## a 6-layer stack of WS2 in AbA BcB CaC AbA CaC AbA stacking, sites lettered from the bottom, anions in capitals
rev-vdW-DF2 with spin-orbit coupling results
remark: not checked against measurements
mean electrostatic potential at layer 2's atoms minus layer 1's (from the bottom): -51.7 mV
mean electrostatic potential at layer 3's atoms minus layer 2's (from the bottom): -60.6 mV
mean electrostatic potential at layer 4's atoms minus layer 3's (from the bottom): -59.7 mV
mean electrostatic potential at layer 5's atoms minus layer 4's (from the bottom): 59.1 mV
mean electrostatic potential at layer 6's atoms minus layer 5's (from the bottom): -67.9 mV